InMo3S3 in P63/m, (11-20) slab / r²SCAN / E_surf: 0.16 J/m^2
Sc2In2N in R-3m, (10-14) slab / r²SCAN / WF: 3.36 eV
V5Ge in P42/mmc / r²SCAN / weighted surface energy of the Wulff shape: 2.456 J/m^2 / Wulff shape flatness: 1.01 / elongation of the equilibrium morphology: 1 / sphericity of the equilibrium crystal shape: 0.97 / formation energy of a 5-nanometer particle: -0.023 eV/atom
HfSnO4 in Cmmm, gap: G0W0, wavelength: 589, thickness: 500 / r²SCAN / calculated Kane energy at the minimum direct band gap: 0.00 eV
ordered Mg0.5Cd0.5O in R-3m / r2SCANh / calculated minimum vertical gap between the valence and conduction bands: 3.37 eV / bandgap calculated with spin–orbit coupling (SOC): 2.90 eV / calculated density: 6.32 g cm⁻³ / energy relative to competing phases: 61 meV per atom
Cu4SnP10 in R3m / r²SCAN / calculated minimum vertical gap between the valence and conduction bands: 1.00 eV
Ge2As2Se5 in P-3m1 / HSE06+D3 / magnetic moment: 0.00 μB per atom
La4NiO8 in Cmmm, (131) slab, no spin / r2SCAN+U+rVV10 (remark: may be polar) / E_surf: 1.37 J/m^2